Simulation summary

* AlNiCoCe [P6_3mc]: r²SCAN formation energy -0.34 eV/atom
* Co17La2 [R-3m]: PBE formation energy -0.03 eV/atom
* Al(CN2)(NH2) [I2_12_12_1]: PBE formation energy -0.48 eV/atom
* EuIF [R-3m]: r2SCAN+rVV10 formation energy -2.93 eV/atom
* LiBrO4 [P2/c]: rev-vdW-DF2 formation energy -0.15 eV/atom
* Cr2NiO6 [P4_2/mnm]: r2SCAN+U formation energy -1.59 eV/atom
* TiScAsSe2 [R3m]: PBE+D3 formation energy -1.21 eV/atom
* Si [C222_1], NSP calculation: PBE formation energy 0.26 eV/atom